{"formula": "ZrMo₂", "sg": "#141", "case": "Ti_Zr, -0.8% (001) epitaxial strain, dopant fraction 1/8", "xc": "PBEsol", "D(E) averaged from about 0.4 eV below to about 0.4 eV above EF [states/eV per atom]": 0.634}
{"formula": "NbWSe2Te2", "sg": "P-6m2", "case": "Sb substituting for W, 1 in 4", "xc": "PBE+D3(BJ)", "D(E) averaged from about 0.4 eV below to about 0.4 eV above EF [states/eV per atom]": 0.623}
{"formula": "orthorhombic PtSi", "xc": "LDA", "D(E) averaged from about 0.4 eV below to about 0.4 eV above EF [states/eV per atom]": 0.242}
{"formula": "Ti₆CN₅", "sg": "#65", "xc": "r2SCAN", "D(E) averaged from about 0.4 eV below to about 0.4 eV above EF [states/eV per atom]": 0.368}
{"formula": "Hf₂ZrMoPb₂", "sg": "#12", "case": "Pb_Hf⁰, supercell size: 36 atoms", "xc": "r2SCAN", "D(E) averaged from about 0.4 eV below to about 0.4 eV above EF [states/eV per atom]": 0.589}
{"formula": "Si5C4Ge", "sg": "I-4m2", "case": "P substituting for C (site 1 of 2), 12.5% P", "xc": "r2SCAN", "D(E) averaged from about 0.4 eV below to about 0.4 eV above EF [states/eV per atom]": 0.140}
{"formula": "TiMoS₄", "sg": "#187", "case": "As_S (next to 3 Mo), 1-in-16 replacement", "xc": "LDA", "D(E) averaged from about 0.4 eV below to about 0.4 eV above EF [states/eV per atom]": 0.389}
{"formula": "PtGe2", "sg": "Pnnm", "case": "neutral Pt-on-Ge antisite, 24-atom cell", "xc": "PBEsol", "D(E) averaged from about 0.4 eV below to about 0.4 eV above EF [states/eV per atom]": 0.420}